First-principles data

Substitutional chromium on the manganese site in Al6 Mn1 (space group Cmcm) (1 in every 4 substituted) was studied in MACE-MPA-0 (machine-learned potential), where its ΔE_sub equals 0.73 eV. N substituting for O (next to 2 Ir) in Ca2Ir2O7 (space group I41/amd) (1 in 28) was studied in SevenNet-l3i5 (machine-learned potential), where its ΔE_sub equals 2.93 eV.